Computed values

Compound & Space group & Functional & Remark & Result \\
\hline
Se$_{6}$Sn$_{3}$Te & P2$_{1}$/m & r2SCAN+rVV10 & - & elastic stiffness C46 6.6 GPa \\
Sr3Ga2P4 & Pnnm & r2SCAN+rVV10 & - & elastic stiffness C11 55.3 GPa; elastic stiffness C12 39.2 GPa; elastic stiffness C13 31.1 GPa; elastic stiffness C22 115 GPa; elastic stiffness C23 38.0 GPa; elastic stiffness C33 115 GPa \\
C$_{13}$H$_{15}$N$_{3}$O$_{2}$S & P$\bar{1}$ & r2SCAN+rVV10 & - & elastic stiffness C24 3.7 GPa; elastic stiffness C25 3.1 GPa; elastic stiffness C26 3.0 GPa; elastic stiffness C34 2.7 GPa; elastic stiffness C35 2.4 GPa; elastic stiffness C36 -0.4 GPa \\
As$_{2}$GeLa$_{6}$Te$_{3}$ & C2/m & r2SCAN+rVV10 & - & elastic stiffness C44 65.9 GPa; elastic stiffness C55 30.5 GPa; elastic stiffness C66 25.3 GPa; elastic stiffness C15 19.3 GPa; elastic stiffness C25 -10.5 GPa; elastic stiffness C35 -8.2 GPa \\
LaAu6Zn6 & Immm & DFT (r2SCAN) & - & elastic stiffness C44 23.8 GPa; elastic stiffness C55 9.0 GPa; elastic stiffness C66 6.6 GPa \\
Ca$_{2}$O$_{9}$V$_{2}$ & C2/c & DFT (r2SCAN) & - & elastic stiffness C46 2.0 GPa \\
Ag2NiMn2S6 & C2/m & DFT (r2SCAN) & - & elastic stiffness C11 110 GPa; elastic stiffness C12 31.7 GPa; elastic stiffness C13 32.8 GPa; elastic stiffness C22 103 GPa; elastic stiffness C23 27.4 GPa; elastic stiffness C33 138 GPa \\
CuAu6 & R-3m & DFT (r2SCAN) & elastically unstable & elastic stiffness C11 192 GPa; elastic stiffness C12 141 GPa; elastic stiffness C13 119 GPa; elastic stiffness C33 210 GPa; elastic stiffness C44 6.6 GPa; elastic stiffness C14 22.7 GPa \\